Calculated properties

| Crystal | Case | Functional | Remark | Segregation energy relative to a substitutional site in bulk WSi$_{2}$ (negative = favorable segregation) [eV] |
|---|---|---|---|---|
| C11b WSi$_{2}$ with Al substituted on Si sites at the (114)[1-10] symmetric tilt grain boundary | on a Si site at a distance of 1.7 Å from the grain boundary plane, 1 solute atom per 0.82 nm² of boundary | r2SCAN | not checked against measurements | 0.09 |